chalcopyrite CuAlSe2 (I-42d), -1% biaxial strain in the (100) plane by GGA-PBEsol → computed smallest direct gap 0.964 eV; vs experiment: unstrained CuAlSe2 (chalcopyrite, I-42d): band gap = 2.65 eV (110 K)
Ca2LaO6Ta (R-3, No. 148) by CAM-B3LYP → computed band gap 8.51 eV
AsB5N3P (Amm2, No. 38) by BEEF-vdW → density of states within about 0.4 eV of the Fermi level 0.134 states/eV per atom
TaPd2 (Immm), -2.25% uniaxial strain along [001] by r2SCAN+SOC → density of states within about 0.2 eV of the Fermi level 0.564 states/eV per atom, mean Fermi velocity 5.319 10⁵ m/s, energy relative to the unstrained cell 6.378 meV/atom, uniaxial stress, positive in tension -6.088 GPa
ordered Ga0.25Al0.75As (P-43m, No. 215) by r2SCAN meta-GGA → computed smallest direct gap 1.685 eV; vs experiment: Ga0.25Al0.75As (alloy, F-43m): smallest direct gap = 2.42 eV (300 K, Schottky barrier photoresponse)
GeIr2La2Si (P4mm, No. 99) by GGA-PBEsol (remark: without LO-TO splitting) → top optical phonon 343 cm-1
Mg2PbSb4Si (I-4, No. 82) by PET-MAD-S 1.6+D3(BJ) (machine-learned potential) → volume 32.6 Å³/atom
Al2B4N5Sb (R3, No. 146) by GGA-PBEsol (remark: without LO-TO splitting) → top optical phonon 1143 cm-1
Ba2Er2O5 (C2/m) by GGA-PBEsol → density 7.607 g/cm³, mean distance to the nearest neighbour 2.321 Å, lattice constant a 12.18 Å, lattice constant b 4.239 Å, lattice constant c 6.987 Å, β of the conventional cell 123.5 °
Lu2O3 (Pbcn, No. 60) by GGA-PBEsol → static permittivity 18.6; vs experiment: Lu2O3 (Ia-3): static permittivity = 12.9 (293 K, at 0.5 to 1.5 MHz)
Ca2MgRh3 (R-3m, No. 166) by rVV10 → volume 19.2 Å³/atom
MoP2 (C2/m, No. 12) by r2SCAN meta-GGA (remark: without LO-TO splitting) → top optical phonon 466 cm-1
B3Mo2 (Imm2, No. 44) by HSE12s (remark: without LO-TO splitting) → top optical phonon 833 cm-1
PtTe5 (P2/m, No. 10), +2.25% [010]/[100] shear strain by GGA-PBEsol → computed band gap 0.00 eV
AlC2W2Zr3 (P3m1, No. 156) by SevenNet-0 (machine-learned potential) → shear modulus (Hill average) 50.42 GPa, Young's modulus (Hill average) 137.1 GPa, elastic constant C11 226.9 GPa, elastic constant C12 118.7 GPa, elastic constant C13 136.2 GPa, elastic constant C33 236.4 GPa
CsTlO2 (R-3m) by PBEsol+SOC → mean electron mass 0.28 m_e